First-principles data

DD-r2SCAN run on monoclinic HfO2 (P21/c, No. 14), Se substitutional on O (SeO), at the O site with 3 Hf neighbors (average distance 2.08 Å), spin moment 0 μB in the +2 charge state and 1 μB in the +1 charge state (remark: it has rearranged away from the named sites; one charge is never the lowest (negative U)) finished: (2+/+) defect level above the top of the valence band = 2.89 eV, (2+/+) defect level below the bottom of the conduction band = 3.69 eV